Relaxed structures from a DFT study of In on B's site at the As core of the 90° Shockley partial in BAs (F-43m)

They can include metastable forms and reference structures, such as a clean host or a free molecule. Learned potentials proposed many of the starting structures, and made any amorphous part.

The defect in the dipole's cell (As288B287In), relaxed in r2SCAN:
576
Lattice="16.5858 -16.6472 0.0114 18.557 16.6472 -0.0169 0 0 13.5337" pbc="T T T"
As 17.341 -14.203 0.022
B 19.25 -13.494 0.022
As 13.296 -11.441 0.015
As 19.159 -11.423 0.015
B 15.247 -10.737 0.017
B 21.075 -10.703 0.011
As 15.207 -8.655 0.013
As 21.044 -8.651 0.009
As 9.319 -8.623 0.015
B 17.163 -7.969 0.013
As 17.176 -5.895 0.013
As 22.988 -5.919 0.005
B 24.934 -5.262 0.021
B 7.257 -5.162 0.009
B 13.272 -5.163 0.008
B 19.135 -5.214 0.01
As 24.967 -3.211 0.031
As 30.648 -3.233 -0.003
As 7.19 -3.072 0.002
As 13.344 -3.081 0.009
As 19.205 -3.147 0.011
B 21.165 -2.48 0.004
B 3.215 -2.424 0.023
B 15.354 -2.413 0.01
As 15.566 -0.34 0.024
B 17.547 0.349 0.006
B 0.993 0.356 0.031
As 17.771 2.422 0.01
As 30.029 2.366 0.009
As 6.494 2.489 0.005
As 12.058 2.553 0.024
In 25.781 2.971 0.004
B 19.755 3.117 0.007
B 31.96 3.127 0.009
B 13.993 3.177 0.009
As 14.073 5.226 0.009
As 19.878 5.193 0.007
As 25.86 5.44 0.01
B 16.015 5.902 0.006
B 21.861 5.881 0.009
B 27.885 5.928 0.002
As 10.252 7.975 -0.006
As 16.052 7.962 0.006
As 21.901 7.968 0.006
B 12.191 8.635 0.016
B 17.992 8.66 0.003
B 23.868 8.673 0.009
As 12.184 10.673 0.033
As 17.977 10.73 0.001
As 23.855 10.766 0.003
B 14.107 11.368 -0.002
B 19.913 11.434 0
As 19.84 13.51 0
B 15.947 14.176 -0.008
B 26.912 -2.582 0.105
As 2.993 -0.335 0.064
B 6.743 0.396 0.076
B 11.601 0.57 0.297
As 27.231 -0.587 0.398
B 9.949 0.566 0.992
As 29.5 -0.555 1.542
As 9.326 2.541 1.525
B 10.285 -5.114 1.649
As 10.304 -2.999 1.59
B 7.366 5.967 1.642
As 14.428 -14.213 1.711
B 16.35 -13.499 1.712
As 16.246 -11.427 1.707
As 22.044 -11.397 1.692
B 12.268 -10.778 1.706
B 18.18 -10.73 1.706
As 12.245 -8.662 1.699
As 18.141 -8.66 1.703
As 23.934 -8.651 1.679
B 14.219 -7.965 1.707
B 20.082 -7.964 1.701
B 25.876 -8.006 1.696
B 8.295 -7.944 1.713
As 25.874 -5.979 1.706
As 14.232 -5.871 1.706
As 20.094 -5.902 1.701
As 8.293 -5.823 1.699
B 16.213 -5.195 1.706
B 22.045 -5.225 1.698
As 22.106 -3.159 1.7
As 4.243 -3.096 1.717
As 16.288 -3.116 1.71
B 29.704 -2.583 1.697
B 24.063 -2.497 1.717
B 6.2 -2.36 1.729
B 12.386 -2.35 1.683
B 18.275 -2.433 1.704
As 18.46 -0.359 1.698
As 24.232 -0.413 1.69
B 20.455 0.331 1.68
B 33.241 0.347 1.683
B 14.689 0.365 1.727
As 14.888 2.44 1.704
As 20.674 2.409 1.722
As 3.647 2.456 1.706
B 28.958 2.979 1.74
B 16.847 3.125 1.705
B 22.68 3.066 1.728
B 5.522 3.196 1.687
B 11.175 3.306 1.685
As 28.838 5.129 1.697
As 16.958 5.197 1.699
As 22.848 5.17 1.694
As 11.203 5.308 1.693
B 13.14 5.934 1.699
B 18.919 5.892 1.699
B 24.844 5.911 1.743
As 13.159 7.969 1.705
As 18.962 7.968 1.697
As 24.86 8.008 1.73
B 15.09 8.654 1.698
B 20.921 8.667 1.697
As 15.075 10.708 1.698
As 20.909 10.75 1.695
B 16.995 11.417 1.693
B 22.861 11.467 1.697
As 16.924 13.485 1.686
B 18.833 14.2 1.69
As 18.624 16.291 1.697
B 27.805 -5.322 1.755
As 27.799 -3.294 1.802
As 12.725 -0.281 1.768
B 3.968 0.378 1.767
As 6.035 -0.263 1.867
B 26.229 0.224 1.988
As 26.938 2.183 2.03
As 9.844 -0.235 3.028
B 8.351 3.278 3.247
B 9.404 -2.294 3.29
As 32.289 -0.385 3.344
B 30.255 0.311 3.319
As 8.332 5.299 3.312
As 17.345 -14.202 3.404
B 19.252 -13.489 3.405
As 13.297 -11.444 3.398
As 19.158 -11.425 3.397
B 15.248 -10.739 3.397
B 21.076 -10.721 3.391
As 9.283 -8.675 3.398
As 15.21 -8.658 3.396
As 21.04 -8.667 3.39
B 17.167 -7.968 3.395
B 22.971 -7.986 3.377
B 11.255 -7.948 3.386
As 17.182 -5.893 3.394
As 22.971 -5.949 3.388
As 11.259 -5.829 3.369
B 24.912 -5.328 3.393
B 13.254 -5.158 3.399
B 19.142 -5.206 3.393
B 7.308 -5.099 3.4
As 24.921 -3.312 3.402
As 30.644 -3.211 3.407
As 13.307 -3.062 3.408
As 19.218 -3.135 3.391
As 7.298 -2.965 3.393
B 21.181 -2.452 3.389
B 3.198 -2.428 3.401
B 15.335 -2.409 3.406
As 21.341 -0.377 3.376
As 2.975 -0.337 3.414
As 15.543 -0.336 3.443
B 17.548 0.35 3.415
B 23.297 0.293 3.353
B 1.001 0.358 3.39
B 11.786 0.397 3.443
As 17.767 2.423 3.404
As 23.708 2.352 3.413
As 30.032 2.389 3.4
As 12.021 2.482 3.372
As 6.472 2.559 3.393
B 13.968 3.141 3.393
B 19.744 3.116 3.406
B 31.97 3.122 3.392
As 25.852 5.13 3.431
As 14.06 5.207 3.39
As 19.883 5.195 3.39
B 27.847 5.844 3.397
B 16.008 5.89 3.39
B 21.874 5.881 3.388
B 10.251 5.968 3.376
As 10.252 7.991 3.388
As 16.046 7.953 3.388
As 21.91 7.978 3.388
B 12.195 8.635 3.401
B 17.987 8.655 3.388
B 23.879 8.709 3.406
As 12.191 10.666 3.421
As 17.973 10.726 3.384
As 23.88 10.808 3.393
B 14.103 11.381 3.396
B 19.908 11.429 3.384
As 19.831 13.504 3.38
B 15.942 14.179 3.376
B 26.824 -2.627 3.526
B 25.843 2.997 3.541
B 6.925 0.564 3.693
As 26.5 -0.643 3.852
B 8.569 0.559 4.402
As 24.211 -0.581 4.941
As 9.187 2.523 4.926
As 10.29 -3.003 5.04
B 33.233 0.347 5.047
B 7.373 5.954 5.03
As 14.424 -14.215 5.095
B 16.349 -13.504 5.098
As 16.243 -11.431 5.091
As 22.042 -11.389 5.09
B 12.29 -10.747 5.088
B 18.178 -10.734 5.09
As 12.257 -8.652 5.078
As 18.137 -8.664 5.087
As 23.938 -8.655 5.066
B 8.29 -7.962 5.091
B 14.226 -7.958 5.085
B 20.077 -7.974 5.083
B 25.874 -7.991 5.089
As 25.874 -5.963 5.098
As 14.239 -5.872 5.083
As 20.086 -5.915 5.084
As 8.29 -5.839 5.086
B 27.813 -5.32 5.129
B 16.22 -5.194 5.085
B 22.029 -5.248 5.079
B 10.275 -5.122 5.066
As 22.074 -3.201 5.081
As 4.222 -3.112 5.087
As 16.301 -3.118 5.087
B 24.012 -2.592 5.079
B 29.662 -2.511 5.087
B 6.158 -2.364 5.082
B 18.288 -2.428 5.084
B 12.335 -2.347 5.121
As 18.485 -0.355 5.094
As 29.482 -0.414 5.052
B 20.464 0.343 5.075
B 3.849 0.375 5.118
B 14.569 0.37 5.148
As 14.87 2.439 5.095
As 20.717 2.415 5.084
As 3.646 2.463 5.086
B 16.838 3.121 5.09
B 22.743 3.094 5.082
B 28.968 3.088 5.101
B 5.528 3.215 5.089
B 11.123 3.177 5.059
As 11.174 5.235 5.063
As 16.956 5.195 5.083
As 22.847 5.179 5.082
As 28.886 5.176 5.084
B 13.118 5.899 5.081
B 18.921 5.889 5.082
B 24.848 5.86 5.097
As 13.147 7.947 5.088
As 18.961 7.964 5.08
As 24.871 7.973 5.086
B 15.083 8.637 5.079
B 20.919 8.658 5.08
As 15.075 10.691 5.077
As 20.904 10.742 5.075
B 16.993 11.416 5.075
B 22.852 11.457 5.079
As 16.926 13.488 5.07
B 18.839 14.201 5.072
As 18.639 16.293 5.06
As 27.804 -3.295 5.168
As 5.8 -0.283 5.172
As 12.491 -0.259 5.242
As 26.987 2.35 5.207
B 27.527 0.3 5.331
As 8.675 -0.265 6.404
As 11.272 -5.853 6.75
B 9.135 -2.326 6.664
As 21.419 -0.382 6.733
As 32.364 -0.377 6.746
B 23.471 0.299 6.706
B 30.419 0.302 6.714
As 23.746 2.368 6.746
B 8.347 3.257 6.66
As 8.323 5.282 6.716
As 17.352 -14.202 6.787
B 19.257 -13.493 6.788
As 13.298 -11.439 6.782
As 19.162 -11.422 6.782
B 15.249 -10.735 6.783
B 21.077 -10.703 6.777
As 9.284 -8.675 6.783
As 15.209 -8.654 6.779
As 21.045 -8.651 6.775
B 11.259 -7.961 6.767
B 17.166 -7.965 6.779
B 22.98 -7.967 6.76
As 17.18 -5.89 6.779
As 22.988 -5.921 6.772
B 24.934 -5.266 6.788
B 7.256 -5.165 6.776
B 13.265 -5.174 6.774
B 19.143 -5.204 6.777
As 24.963 -3.217 6.799
As 30.645 -3.228 6.762
As 7.19 -3.074 6.768
As 13.34 -3.087 6.776
As 19.22 -3.131 6.778
B 21.191 -2.453 6.77
B 3.214 -2.42 6.789
B 15.353 -2.416 6.777
As 2.994 -0.333 6.83
As 15.567 -0.342 6.79
B 17.551 0.349 6.773
B 0.996 0.357 6.796
B 6.743 0.396 6.843
As 17.78 2.422 6.777
As 30.016 2.377 6.781
As 6.494 2.489 6.772
As 12.054 2.554 6.79
B 25.82 3.015 6.806
B 19.773 3.116 6.774
B 31.959 3.13 6.774
B 13.986 3.178 6.776
As 25.849 5.136 6.783
As 14.071 5.226 6.776
As 19.885 5.192 6.774
B 27.844 5.847 6.771
B 10.249 5.945 6.752
B 16.014 5.903 6.772
B 21.871 5.874 6.776
As 10.252 7.973 6.761
As 16.05 7.962 6.772
As 21.904 7.962 6.773
B 12.192 8.63 6.783
B 17.99 8.661 6.769
B 23.874 8.659 6.777
As 12.187 10.665 6.801
As 17.976 10.731 6.767
As 23.857 10.758 6.769
B 14.106 11.37 6.763
B 19.912 11.435 6.767
As 19.84 13.511 6.766
B 15.945 14.178 6.759
B 26.908 -2.593 6.876
B 11.599 0.57 7.063
As 27.218 -0.598 7.178
B 9.947 0.566 7.759
As 29.501 -0.558 8.312
As 9.324 2.541 8.293
As 23.934 -8.652 8.446
B 10.282 -5.12 8.414
As 10.303 -3.003 8.355
B 12.384 -2.353 8.448
B 20.474 0.338 8.437
B 33.247 0.347 8.444
B 7.366 5.966 8.409
As 14.446 -14.212 8.464
B 16.361 -13.497 8.471
As 16.25 -11.425 8.472
As 22.045 -11.397 8.459
B 12.268 -10.778 8.472
B 18.183 -10.728 8.472
As 12.243 -8.667 8.465
As 18.143 -8.658 8.469
B 8.292 -7.957 8.474
B 14.218 -7.966 8.472
B 20.083 -7.963 8.467
B 25.876 -8.008 8.463
As 25.874 -5.982 8.473
As 14.231 -5.873 8.472
As 20.096 -5.9 8.467
As 8.291 -5.832 8.462
B 27.807 -5.33 8.521
B 16.214 -5.194 8.472
B 22.045 -5.223 8.464
As 22.108 -3.157 8.466
As 4.242 -3.093 8.48
As 16.291 -3.115 8.475
B 29.704 -2.587 8.464
B 24.061 -2.5 8.483
B 6.199 -2.359 8.494
B 18.28 -2.429 8.468
As 18.472 -0.356 8.46
As 24.231 -0.416 8.451
As 12.723 -0.283 8.533
B 3.969 0.379 8.534
B 14.686 0.364 8.491
As 26.735 2.311 8.508
As 14.884 2.44 8.466
As 20.729 2.408 8.458
As 3.649 2.457 8.473
B 28.896 2.986 8.467
B 16.841 3.126 8.462
B 22.774 3.072 8.463
B 5.524 3.196 8.455
B 11.173 3.306 8.452
As 28.839 5.123 8.46
As 16.957 5.197 8.463
As 22.857 5.166 8.466
As 11.202 5.308 8.46
B 24.861 5.837 8.486
B 13.139 5.933 8.466
B 18.92 5.893 8.461
As 13.159 7.967 8.473
As 18.961 7.969 8.461
As 24.876 7.964 8.468
B 15.089 8.653 8.463
B 20.92 8.665 8.46
As 15.076 10.706 8.462
As 20.909 10.75 8.459
B 16.995 11.417 8.458
B 22.859 11.471 8.456
As 16.925 13.484 8.45
B 18.834 14.2 8.455
As 18.628 16.291 8.46
As 27.802 -3.305 8.563
As 6.035 -0.262 8.633
B 26.19 0.274 8.696
As 9.844 -0.235 9.793
B 8.35 3.278 10.015
B 22.97 -7.986 10.144
As 11.259 -5.828 10.134
B 9.404 -2.294 10.056
As 21.341 -0.378 10.141
As 32.3 -0.388 10.103
B 23.297 0.294 10.116
B 30.271 0.305 10.075
As 17.766 2.423 10.148
As 30.051 2.39 10.113
As 12.02 2.481 10.138
B 19.741 3.115 10.133
B 31.983 3.124 10.121
As 19.882 5.195 10.15
As 8.332 5.299 10.08
B 10.251 5.968 10.144
As 21.91 7.979 10.149
B 23.878 8.711 10.138
As 23.88 10.809 10.14
B 19.908 11.429 10.149
As 19.831 13.504 10.145
B 15.947 14.176 10.14
As 17.346 -14.202 10.168
B 19.252 -13.489 10.172
As 13.301 -11.443 10.158
As 19.158 -11.425 10.164
B 15.251 -10.737 10.162
B 21.076 -10.721 10.158
As 9.285 -8.672 10.163
As 15.212 -8.657 10.161
As 21.04 -8.667 10.157
B 17.168 -7.967 10.16
B 11.256 -7.947 10.151
As 17.182 -5.893 10.16
As 22.97 -5.95 10.154
B 24.911 -5.328 10.159
B 13.254 -5.157 10.164
B 19.143 -5.205 10.159
B 7.308 -5.098 10.161
As 24.92 -3.313 10.165
As 30.652 -3.222 10.168
As 13.307 -3.062 10.173
As 19.218 -3.135 10.157
As 7.297 -2.965 10.157
B 21.182 -2.452 10.154
B 3.198 -2.428 10.165
B 15.335 -2.408 10.17
As 2.976 -0.337 10.18
As 15.543 -0.336 10.205
B 17.548 0.349 10.173
B 1.002 0.358 10.155
B 11.786 0.396 10.208
As 23.703 2.354 10.19
As 6.472 2.559 10.161
B 25.84 3.004 10.194
B 13.968 3.141 10.157
As 25.855 5.137 10.204
As 14.06 5.206 10.156
B 27.851 5.848 10.159
B 16.008 5.889 10.155
B 21.872 5.881 10.153
As 10.252 7.991 10.156
As 16.046 7.953 10.154
B 12.195 8.634 10.169
B 17.987 8.654 10.153
As 12.192 10.664 10.188
As 17.973 10.726 10.15
B 14.107 11.375 10.159
B 26.82 -2.621 10.266
B 6.925 0.564 10.46
As 26.519 -0.629 10.551
B 8.569 0.558 11.168
As 24.21 -0.575 11.706
As 27.217 2.236 11.673
As 9.188 2.522 11.693
As 23.938 -8.654 11.833
As 12.263 -8.643 11.844
B 20.076 -7.974 11.849
As 14.241 -5.869 11.849
As 8.292 -5.829 11.849
B 22.029 -5.248 11.845
B 10.279 -5.115 11.831
As 22.072 -3.201 11.848
As 10.292 -2.999 11.806
B 24.017 -2.586 11.842
B 29.679 -2.529 11.847
B 6.158 -2.364 11.848
B 18.283 -2.432 11.849
As 29.523 -0.45 11.805
B 20.448 0.335 11.836
B 33.234 0.344 11.811
As 20.657 2.416 11.819
B 16.843 3.12 11.847
B 22.643 3.089 11.814
B 29.066 3.095 11.81
B 11.125 3.177 11.826
As 11.175 5.235 11.83
As 16.956 5.195 11.847
As 28.897 5.187 11.843
B 13.119 5.899 11.848
B 18.92 5.887 11.845
B 24.83 5.941 11.834
B 7.373 5.954 11.797
As 18.962 7.964 11.844
As 24.855 8.021 11.822
B 15.085 8.636 11.846
B 20.919 8.66 11.843
As 15.076 10.689 11.845
As 20.904 10.742 11.84
B 16.994 11.415 11.841
B 22.854 11.453 11.839
As 16.928 13.486 11.836
B 18.84 14.2 11.838
As 18.64 16.292 11.825
As 14.416 -14.218 11.851
B 16.343 -13.505 11.86
As 16.241 -11.431 11.857
As 22.041 -11.389 11.858
B 12.296 -10.74 11.852
B 18.177 -10.735 11.856
As 18.136 -8.665 11.854
B 14.229 -7.955 11.85
B 25.874 -7.989 11.856
B 8.294 -7.947 11.852
As 25.874 -5.96 11.865
As 20.084 -5.916 11.851
B 27.811 -5.311 11.891
B 16.22 -5.194 11.851
As 27.804 -3.281 11.924
As 4.223 -3.114 11.85
As 16.299 -3.118 11.852
B 12.338 -2.344 11.886
As 18.474 -0.358 11.855
As 5.799 -0.283 11.939
B 3.848 0.374 11.886
B 14.571 0.371 11.912
As 14.873 2.439 11.858
As 3.643 2.462 11.854
B 5.526 3.215 11.857
As 22.836 5.185 11.853
As 13.147 7.948 11.856
As 12.493 -0.257 12.008
B 27.598 0.238 12.019
As 8.675 -0.264 13.172
B 9.136 -2.324 13.431
B 8.347 3.257 13.427
B 22.98 -7.966 13.527
B 11.28 -7.927 13.534
As 11.285 -5.833 13.517
As 21.367 -0.43 13.504
As 32.37 -0.379 13.514
B 23.369 0.223 13.485
B 30.429 0.293 13.475
As 23.41 2.261 13.511
As 8.323 5.283 13.483
B 10.25 5.946 13.519
